r2SCAN gives VCr₂C₂H in P3̄m1, no. 164 a B_0 of 185 GPa.
r²SCAN+U gives Mo₂FeCuO₈ in C2/c, no. 15 (remark: the magnetic order is undecided) a net magnetic moment μ of 0.42 μ_B/atom.
r2SCAN predicts that the (011̄5) facet of Cu₄S₃ in R3̄m, no. 166 has a work function Φ of 5.52 eV.
r2SCAN predicts that SnTa₂N in P3̄m1, no. 164 has an elastic shear modulus of 41 GPa and a Young's modulus of 104 GPa.